H2 adsorbed on AlN(0001), with NH2 on three in four of the top Al atoms and NH3 on the rest, carrying the product of Mo(CO)6 → Mo(CO)5* + CO (1.00 nm² cell, gas at 10 Pa) was studied in transition-state theory on ωB97M-V//r²SCAN+rVV10 (remark: not checked against measurements; the polar slab has an unscreened field), where its log10 of the equilibrium site occupancy (fraction of sites) by the intact molecule at 250 °C, neglecting reactions equals -6.6.
O-site S in c-In2O3 (net spin 1 μB at charge +1 and 0 μB at charge 0) was studied in HSE (remark: one charge is never the lowest (negative U)), where its (0/+) charge transition level above the VBM equals 1.01 eV and its (0/+) charge transition level below the CBM equals 1.60 eV.
The etch step (*N)2TiF2 + HF(g) + H2O(g) → (*N)TiF3 + *NH + H2O(g) (HF breaking the Ti-N back bond, with H2O as the proton's relay; once the site has reacted with 1 HF; Ti in place of the reacting Si atom; the site also has a dative bond to *NH2) on β-Si3N4(0001) terminated with 6.0 NH2/nm² and 6.0 NH/nm² (1.50 nm² cell) was studied in r²SCAN+rVV10, where its equilibrium length of the newly formed Ti-F bond in the optimized product structure equals 1.91 angstrom and its equilibrium length of the newly formed N-H bond in the optimized product structure equals 1.02 angstrom.
MoOF4 adsorbed on Mo(111) was studied in RPBE//rev-vdW-DF2 (remark: the same calculation in rev-vdW-DF2 missed its lab check; some starts fell apart, so it may be short-lived), where its adsorption energy E_ads (negative = bound) equals -3.18 eV and its energy of formation from Mo(s), HF(g), H2O(g) and H2(g) equals -4.45 eV.
Within B3LYP-D4/C-PCM with no outer waters, aqueous [Au(HSO4)(OH)(H2O)2]⁺ (square planar, singlet, ligand bound by 1 sulfuryl O, protonated at sulfuryl O; ligand, in any protonation state: sulfate) is found to have a highest harmonic vibrational frequency of 3727 cm^-1.
Within r²SCAN+rVV10, (dimethylamino)trimethylsilane adsorbed on α-cristobalite SiO2(101) slab terminated with NH2 at 4.9 groups/nm² (1.63 nm² cell) (remark: the slab has a lower form; the surface is metastable, as it has a lower form) is found to have a supercell dipole moment change due to adsorption, positive when the positive end points to the vacuum of -0.01 e Å, a ZPE correction to E_ads of 0.03 eV and an entropy of adsorption in the harmonic approximation at 250 °C and 1 bar of -172 J/(mol K).
Within HSE06 on r²SCAN geometries, an O atom (bonded to 3 In; to 3 In and 1 Ga without the defect; 2.90 Å from the defect) at interstitial H (charge +1; as a hydroxyl; nearest metals In at 2.6 Å, In at 2.6 Å, In at 2.9 Å, In at 3.2 Å and Ga at 3.4 Å) in amorphous In-Ga oxide (In:Ga = 2:1) (remark: such values missed their lab check; a learned potential made the glass) is found to have a NQCC C_Q for ¹⁷O of 2.46 MHz.
Within HSE06+rVV10 on r²SCAN+rVV10 geometries, lone Zn atom on a one-layer-thick, defect-free h-BN membrane without a substrate (where it lands, in a periodic sheet of 72 atoms) is found to have a top filled electronic level, measured from the vacuum level on the side where the atom sits of -6.16 eV and a lowest unoccupied level relative to vacuum on the atom side of -1.05 eV.